Calculated properties

silver copper gallium sulfide AgCu₂GaS₄ (space group Fmm2, #42) | optPBE-vdW | electronic DOS in a window of about ±0.4 eV centered on the Fermi energy: 0.595 states/eV per atom
1T-Se₂Ti (space group P-3m1, #164), arsenic atom occupying a titanium lattice site (As_Ti), substitution level 1/9 | LDA | electronic DOS in a window of about ±0.4 eV centered on the Fermi energy: 0.304 states/eV per atom
Ca-Ni-Al compound CaNi₄Al₈ (space group C2/m, #12), neutral aluminum monovacancy (V_Al) (14-fold site), 26-atom simulation cell | r²SCAN+rVV10 | electronic DOS in a window of about ±0.4 eV centered on the Fermi energy: 0.354 states/eV per atom
Ba-Pd-Zn compound Ba₃Pd₄Zn₄ (space group I-42m, #121), gold atom occupying a zinc lattice site (Au_Zn), substitution level 1/12 | HSE06 | electronic DOS in a window of about ±0.4 eV centered on the Fermi energy: 0.476 states/eV per atom
niobium tungsten molybdenum sulfide NbW₂MoS₈ (space group Pmm2, #25), neutral tungsten monovacancy (V_W) (site 1 of 2), 24-atom simulation cell | MS1 | electronic DOS in a window of about ±0.4 eV centered on the Fermi energy: 0.527 states/eV per atom
ordered PdSe₀.₅Te₀.₇₅S₀.₇₅ (space group P1, #1) | rVV10 | electronic DOS in a window of about ±0.4 eV centered on the Fermi energy: 0.569 states/eV per atom
Y-Pd-Au-Ga compound Y₂PdAu₃Ga₄ (space group P-4m2, #115), neutral gallium monovacancy (V_Ga) (site 3 of 3), 30-atom simulation cell | r²SCAN+rVV10 | electronic DOS in a window of about ±0.4 eV centered on the Fermi energy: 0.424 states/eV per atom
Fe2CoNi3 (space group Cmmm), neutral Co-on-Ni antisite (next to 2 Co, 6 Fe and 4 Ni), 36-atom cell | HSE03 | electronic DOS in a window of about ±0.4 eV centered on the Fermi energy: 0.324 states/eV per atom | spin polarisation in the vicinity of the Fermi level: -25.72 % | cell spin magnetic moment: 62 Bohr magnetons | maximum local spin moment: 3.316 Bohr magnetons
Sc4Pt2PdAg (space group R-3m), neutral Sc-on-Pt antisite, 32-atom cell | HSE06 | electronic DOS in a window of about ±0.4 eV centered on the Fermi energy: 0.529 states/eV per atom
strontium yttrium chromium oxide SrYCr₂O₈ (space group I-4m2, #119) | PBEsol | electronic DOS in a window of about ±0.4 eV centered on the Fermi energy: 0.466 states/eV per atom | spin polarisation in the vicinity of the Fermi level: 57.19 % | maximum local spin moment: 0.347 Bohr magnetons
Hf-Ta-Ga compound Hf₃Ta₂Ga₃ (space group P-31m, #162) | LDA | electronic DOS in a window of about ±0.4 eV centered on the Fermi energy: 0.575 states/eV per atom
PdBr2 (space group P42/mnm), Se substituting for Br, 25% Se | TM | electronic DOS in a window of about ±0.4 eV centered on the Fermi energy: 0.622 states/eV per atom